optB88-vdW run on GeSb₂SeTe₃, 2D sheet, +2% in-plane biaxial strain (remark: without LO-TO splitting) finished: highest phonon wavenumber at q = 0 (without LO–TO splitting) = 165 cm^-1
PBEsol+D3(BJ) run on Li4H4SeSO10 [P1], +1% uniaxial strain along [100], other dimensions held finished: computed Eg^dir = 4.237 eV
rev-vdW-DF2 run on h-BN [P6₃/mmc, no. 194], -1% (0001) biaxial strain (remark: doubtful) finished: direction-averaged hole mass mh (harmonic mean) = 1.134 m₀
GFN1-xTB (tight binding) run on Si3C [P-4m2] (remark: without LO-TO splitting) finished: highest phonon wavenumber at q = 0 (without LO–TO splitting) = 525 cm^-1
PBEsol run on YScInN3 [P3m1], -1% uniaxial strain along [0001] finished: static k value = 44
PBEsol run on Ge₂Au₂Te₅ [P3̄m1, no. 164], P3̄m1 chemical order, 29% hetero-pairs finished: electronic density of states near the Fermi level (within about 0.4 eV) = 0.430 states/eV per atom
HSE06@PBE run on LiCaN [Pnma], -1% biaxial strain in the (001) plane finished: computed Eg^dir = 2.571 eV
BLYP run on TiHfNbN3 [P3m1] finished: electronic density of states near the Fermi level (within about 0.2 eV) = 0.391 states/eV per atom
r2SCAN run on rutile WO₂ finished: electronic density of states near the Fermi level (within about 0.2 eV) = 0.230 states/eV per atom
PET-MAD-S 1.6 (machine-learned potential) run on ordered Si₀.₅Ge₀.₅ [P3̄m1, no. 164], constrained to the SiSn lattice finished: Hill shear modulus = 37.69 GPa, Young's modulus E in the Hill approximation = 77.19 GPa, second-order elastic constant C11 = 86.62 GPa, second-order elastic constant C12 = 8.22 GPa, second-order elastic constant C13 = -2.87 GPa, second-order elastic constant C33 = 68.50 GPa
PBEsol run on Li₄TeSeO₈ [Amm2, no. 38], +3% (001) biaxial strain finished: lattice parameter a = 6.462 Å, unit-cell parameter b = 6.014 Å, lattice parameter c = 8.532 Å, volumetric mass density = 3.629 g/cm^3, mean nearest-neighbour (NN) spacing = 1.814 Å, shortest bond length from Se to its first coordination sphere = 1.668 Å
LDA run on Cu4InGa3O8 [C2/m], +1.6% biaxial strain in the (001) plane, other dimensions held (remark: doubtful) finished: E(ε) − E(0) = 7.961 meV per atom